## Ti2AlN in P6_3/mmc, no. 194, Mg_i defect
optB86b-vdW on r²SCAN geometries results
remark: not checked against measurements; it pushes an atom of Al off its site
solution energy of Mg relative to bulk Mg: 3.21 eV

## amorphous Ga2O3, O atom (neighbours Ga at 1.82 Å (which has 4 O), Ga at 1.91 Å (4 O), Ga at 2.00 Å (5 O)), defect-free, quenched sample 5, 1 eV broadening, energy scale calibrated to ZnO's measured peak
r²SCAN with half a core hole results
remark: not checked against measurements; a learned potential made the glass
σ_peak (O K-edge absorption, 1st of 3 peaks): 1.07 Mb
σ_peak (O K-edge, 2nd of 3 peaks): 1.10 Mb
O K-edge XANES intensity at the top of peak 3 of 3 (as a cross section): 0.82 Mb

## amorphous HfO2 surface with OH at an areal density of 6.7 nm⁻², C atom (in a molecule with no bond to the surface; bonded to 3 H and C; one of 2 alike) of intact adsorbed Ru(EtCp)2, surface concentration Γ = 0.84 nm⁻²
PBEsol ΔSCF on r²SCAN+rVV10 geometries results
remark: its lab check passed, but had no case like this; one small patch, and a learned potential made the glass
C 1s BE (vs. E_vac of the adsorbate-free surface, one-point calibration to experiment): 289.10 eV

## NH3* → NH2* + H* on Al/Co-terminated CoAl(110) with 6.6 preadsorbed AlCl per nm², surface cell area 0.91 nm²
harmonic transition-state theory on rev-vdW-DF2 results
remark: this method missed its lab check on clean surfaces' barriers; any barrier to entering the layer is left out
decadic logarithm of the reactive sticking coefficient at 300 °C in the absence of blocking by the layer: -4.6

## the reaction CCCC(C)O* → CCCCC* + O* on Al/Cu-terminated θ-CuAl2(101)
rev-vdW-DF2 results
remark: the surface itself rearranges
C-O separation at the saddle point for the dissociating bond: 1.86 Å
modulus of the imaginary harmonic frequency of the transition structure on a rigid slab: 433 cm-1
transition-state net Bader charge of the adsorbate: -4.48 e
ZPE difference between transition state and initial state: -0.08 eV

## α-Al2O3 in R-3c, C on Al's site next to a vacancy of Al, in its lowest form at each charge
HSEsol results
remark: the spin is unsure; not checked against measurements
acceptor ionization energy (0/−1): 1.35 eV
pressure coefficient of the (0/-1) transition level relative to the valence band maximum: 2 meV/GPa
d[EC − ε(0/-1)]/dP: 48 meV/GPa

## Rh(C2H4)2Cp adsorbed on Rh(211) precovered with 1.7 (Cp) per nm², surface cell area 1.78 nm²
optB88-vdW//rev-vdW-DF2 results
remark: the same calculation in rev-vdW-DF2 missed its lab check on clean surfaces; the search may have missed a lower arrangement of the layer
formation energy (against Rh(C2H4)2Cp(g)): -2.55 eV
ΔE_ads relative to the clean surface (positive = weaker adsorption): 0.36 eV

## a 3-atom Fe cluster on bare NiAl(110), unreacted with the surface
RPBE results
remark: the same calculation in r2SCAN+rVV10 missed its lab check; the heaped form may be barely stable, or a saddle
total energy difference, heaped or upright configuration minus flat-lying configuration: 1.38 eV

## hydroxylated (101) surface of α-cristobalite SiO2, 4.9 OH nm⁻², all single silanols, reaction O-Sb(OEt)2* + H → O-Sb(OEt)* + EtOH (ligand's removal by a hydrogen atom; following O-H* + Sb(OEt)3 → O-Sb(OEt)2* + EtOH; the grafted Sb is bonded to one O of the surface), 1.63 nm² surface cell
r²SCAN+rVV10 results
remark: not checked against measurements
adsorption energy prior to reaction, negative for binding: -0.07 eV
energy of the separated products relative to the separated reactants: -0.72 eV
ΔE_rxn from the separated reactants to the separated products, at the most favourable site found: -0.79 eV
reaction energy to the adsorbed product state, referenced to the separated reactants, before desorption: -1.58 eV
desorption energy of the volatile product: 0.86 eV

## gaseous InOBr, name: bromooxoindium
binary-encounter-Bethe (BEB) theory on G0W0 levels//ωB97X-D3(BJ) results
remark: not checked against measurements
total electron-impact ionization cross section at 10 eV: 0.0459 Å²
total electron-impact ionization cross section at 12 eV: 0.510 Å²
total electron-impact ionization cross section at 15 eV: 2.03 Å²
total electron-impact ionization cross section at 20 eV: 4.29 Å²
total electron-impact ionization cross section at 30 eV: 7.11 Å²
total electron-impact ionization cross section at 50 eV: 9.57 Å²

## pristine Cu(111), surface Cu atom (bonded to 9 Cu, and to C of the adsorbate; level with the adsorbate-free surface's top heavy atom; one of 3 alike) beside the adsorbed product of the step Ni(CO)4 → Ni(CO)3* + CO*, surface concentration Γ = 1.14 nm⁻²
PBEsol ΔSCF on r²SCAN+rVV10 geometries results
remark: its lab check passed, but had no case like this; the product may have lower forms
Cu 2p3/2 BE (vs. EF, one-point calibration to experiment): 933.02 eV
Cu 2p3/2 core-level shift with respect to the substrate line: 0.21 eV

## a-InGaZnO4 model prepared by cooling at 270 K/ps, In atom (neighbours O at 2.12, 2.14, 2.16, 2.19, 2.27 and 2.34 Å; nearest metal Zn at 2.89 Å; 4.63 Å from the defect) at an O vacancy with one H 3.0 Å away (charge 0; as H on metal; the missing O was bonded to 1 In, 1 Ga and 1 Zn; the metals nearest to the vacant site are Zn at 1.7 Å, In at 2.1 Å, Ga at 2.5 Å, Zn at 3.2 Å and Zn at 3.5 Å)
r2SCAN meta-GGA results
remark: a learned potential made the glass; this form is never the stable one in HSE06
Ns↑ − Ns↓ in the atom's PAW sphere: 0.002 electrons
spin-up minus spin-down p occupancy of the atom's PAW sphere: 0.000 electrons
d component of the site-projected spin magnetisation (PAW sphere): 0.000 electrons

## unsupported 6-cation-layer ZrO2 (111) slab cleaved from the monoclinic P21/c phase, bare film, 1 Zr replaced by Al with 1 H at interstitial sites per 49 Å², dopants in the first cation layer
one-shot HSE06 on r²SCAN+rVV10 orbitals and geometries results
remark: not checked against measurements; includes a lasting rearrangement of the host
energy to incorporate Al from α-Al₂O₃ and H2O while expelling monoclinic ZrO2: 0.059 eV per Al

## bixbyite In2O3 in Ia-3, N on O's site next to a vacancy of O, net spin 1 μB at charge +2 and 0 μB at charge +1, in a metastable form at charge +2
HISS results
remark: one charge is never the lowest (negative U); the host also self-traps holes; such barriers missed their lab check, and real ones can be far lower
classical hole capture barrier at charge +1 from the configuration coordinate diagram: 0.06 eV
Marcus-theory energy barrier to hole capture, initial charge +1: 0.01 eV

## Ti in P6_3/mmc, no. 194, substrate-free layer, 0.45 nm thick, parallel to the (10-11) plane, 4-atomic-layer slab, both surfaces Ti-terminated and cut 0.37 Å above the next layer, T = 300 K, transport along [1-210], projected onto atomic spheres
r2SCAN meta-GGA results
remark: magnetic here, unlike the bulk, perhaps spuriously; very sensitive to the Fermi level
G_layer/G_total (ballistic, layer 1 from the top): 25.0 %
G_layer/G_total (ballistic, layer 2 from the top): 25.0 %

## Ti single adatom on anatase TiO2 (101), no adsorbates
DFT (PBEsol) results
remark: the same calculation in r2SCAN+rVV10 missed its lab check on barriers; the adatom is metastable, as it's lower once it enters or rearranges the surface; it may sink or react before it hops
ΔE_hop, easy direction: 1.834 eV